Simulation summary

At the PET-OMAD-S (machine-learned potential) level, a neutral vacant Ti site (VTi) (site 2 of 3) in Ti5Ga2N3 in R-3m (40-atom cell, from the pure elements) shows a formation energy E_f of 3.4 eV.
According to HSE06, a neutral vacant S site (VS) (site 2 of 5) in Hg2Zn6S5Se3 in R3m (48-atom cell, from the pure elements) has a formation energy E_f of 2.4 eV.
According to HSE06, neutral antisite Co on the Al sublattice (CoAl) in Co4PtNiAl2 in C2/m (32-atom cell, from the pure elements) (remark: doubtful: it includes the strain energy of another functional's geometry) has a formation energy E_f of 0.6 eV.
At the SevenNet-0 (machine-learned potential) level, a neutral vacant Pt site (VPt) (next to 2 Ag and 10 Pt) in Pt7Ag in Fm-3m (32-atom cell, Ag-rich) shows a formation energy E_f of 0.9 eV.
At the r2SCAN+D4 level, a neutral vacant Zn site (VZn) (site 1 of 5) in Cd2Zn5S7 in R3m (42-atom cell, from the pure elements) (remark: doubtful: it includes the strain energy of another functional's geometry) shows a formation energy E_f of 4.6 eV.
At the r2SCAN level, neutral antisite Hf on the Nb sublattice (HfNb) in HfTa4Nb2C7 in P-1 (28-atom cell, from the pure elements) shows a formation energy E_f of -1.0 eV.
At the r2SCAN+SOC level, a neutral Si vacancy in HfTa2Si2 in P4/mbm (40-atom cell, from the pure elements) shows a formation energy E_f of 2.7 eV.
At the r2SCAN level, a neutral I interstitial (I_i) in Cs3MnI5 in I4/mcm (36-atom cell, from the pure elements) shows a formation energy E_f of 0.5 eV.
At the r2SCAN level, a neutral vacant O site (VO) (next to 1 Nb and 2 Zr) in ZrNbNO3 in P21 (24-atom cell, from the pure elements) shows a formation energy E_f of 5.7 eV.
At the r2SCAN+rVV10 level, neutral antisite Zr on the Pt sublattice (ZrPt) (next to 6 Te) in ZrPt2S2Te4 in P3m1 (36-atom cell, from the pure elements) shows a formation energy E_f of -1.0 eV.
According to PBEsol, a neutral H interstitial in La2Ir4Sn3Ge in P-4m2 (30-atom cell, from the pure elements) has a formation energy E_f of -0.2 eV.
According to TM, a neutral Sb vacancy (site 2 of 2) in Ca8Sb5Te in I-4 (28-atom cell, from the pure elements) (remark: doubtful: it includes the strain energy of another functional's geometry) has a formation energy E_f of 1.8 eV.
According to PET-OMat-S (machine-learned potential), neutral antisite Zr on the Mo sublattice (ZrMo) (6-fold site) in ZrMoN2 in P31m (36-atom cell, from the pure elements) has a formation energy E_f of -2.5 eV.
According to r2SCAN+D3(BJ), a neutral vacant Ta site (VTa) (site 2 of 2) in Ta2W2SSe7 in P3m1 (48-atom cell, from the pure elements) has a formation energy E_f of 4.1 eV.
According to r2SCAN+rVV10, a neutral La-on-Ba antisite in Ba2LaRuO6 in R-3 (30-atom cell, from the pure elements) (remark: not the ground state; doubtful: it includes the strain energy of another functional's geometry) has a formation energy E_f of -1.1 eV.
At the r2SCAN level, a neutral Sc vacancy in ScAgZn2 in F-43m (32-atom cell, from the pure elements) shows a formation energy E_f of 0.8 eV.